WC run on cubic NiO (remark: not the ground state; doubtful: the moment doesn't fit the electron count, so bands are partly filled on this k-mesh) finished: maximum local spin moment = 1.343 Bohr magnetons [experimental value: ordered moment 1.9 μB (for Ni)]
DFT-LDA run on TlHF2 in I4/mcm, (100) surface, 8.8 Å film finished: calculated band gap = 3.7 eV
optPBE-vdW run on osbornite (TiN) finished: electronic density of states near the Fermi level (within about 0.4 eV) = 0.440 states/eV per atom, GH = 182.3 GPa, Hill-averaged Young's modulus = 447.5 GPa, C11 = 566.1 GPa, C12 = 127.0 GPa, C44 = 161.0 GPa [experimental value: shear modulus 176.2 GPa, Young's modulus 350 GPa, C11 625 GPa (cubic), C12 165 GPa (cubic), C44 163 GPa (cubic)]
BEEF-vdW run on tetragonal Mg4SnSb(1 0 1) in #123, 7.8 Å thick film finished: electronic density of states near the Fermi level (within about 0.2 eV) = 0.222 states/eV per atom
DFT (r2SCAN) run on orthorhombic Co5Ga3 in #65, neutral gallium-site vacancy (14-fold site), 32-atom supercell, Co-rich conditions finished: formation enthalpy = 2.2 eV
hybrid DFT (HSE06) run on rhombohedral MnGa in #166, substitutional rhenium impurity at the manganese site (site 1 of 3), 1 out of 13 finished: electronic density of states near the Fermi level (within about 0.4 eV) = 0.414 states/eV per atom, degree of spin polarisation around EF = -39.17 %, total magnetic moment per cell = 43.3 Bohr magnetons, maximum local spin moment = 3.888 Bohr magnetons
DFT (PBEsol) run on monoclinic MnCu2Zn6(0 1 0) in #12, 5.7 Å thick film (remark: not the ground state) finished: electronic density of states near the Fermi level (within about 0.2 eV) = 0.495 states/eV per atom, degree of spin polarisation around EF = -24.89 %, maximum local spin moment = 3.679 Bohr magnetons
PBEsol+DMFT run on tetragonal Ti2Ag3 in #129 finished: maximum long-time d-shell magnetic moment in the paramagnetic phase = 0.632 Bohr magnetons, max. instantaneous d moment = 1.785 Bohr magnetons, quasiparticle mass enhancement = 1.647